DFT results

HSE gives O interstitial near the o-Hf0.5Zr0.5O2(100)/a-SiO2 interface (1.0 Å into the amorphous SiO2 from interface 2, bonded to 1 O at charge +2, bonded to 1 Hf + 1 Si at charge -2) (remark: one site in one model; the defect moves or rebonds away from this site; its depth differs with its charge; this method missed its lab check) a Fermi-contact term A_iso for O-17, atom of highest spin density, q = +2 of -41.8 MHz.

HSE predicts that interstitial O near the a-ZrO2/a-Al2O3 interface (4.9 Å into the amorphous Al2O3 from interface 1, bonded to 2 Al + 1 O at charge +2, bonded to 4 Al at charge -2) (remark: one site in one model; this method missed its lab check) has a Fermi-contact term A_iso for O-17, atom of highest spin density, q = +1 of -50.8 MHz.

HSE gives O_i near the amorphous-Al2O3/β-Ga2O3(-201) heterointerface (3.1 Å into the amorphous Al2O3 from interface 1, bonded to 2 Al + 1 O at charge +2, bonded to 3 Al at charge -2) (remark: one site in one model; its depth differs with its charge; this method missed its lab check) a Fermi-contact term A_iso for O-17, atom of highest spin density, q = +1 of -52.0 MHz.

HSE predicts that interstitial O near the interface of amorphous HfO2 on amorphous InGaZn4O7 (0.1 Å into the amorphous HfO2 from interface 2, bonded to 1 O at charge +2, bonded to 2 Hf + 1 In at charge -2) (remark: one site in one model; this method missed its lab check) has a Fermi-contact term A_iso for O-17, atom of highest spin density, q = +2 of -42.8 MHz.

HSE06+D3(BJ) predicts that interstitial oxygen close to the interface of a-HfO2 on 1L MoS2 (5.5 Å into the amorphous HfO2 from interface 1, bonded to 1 Hf + 1 O at charge +1, bonded to 3 Hf at charge -2) (remark: one site in one model; this method missed its lab check) has a Fermi-contact term A_iso for O-17, atom of highest spin density, q = +1 of -56.2 MHz.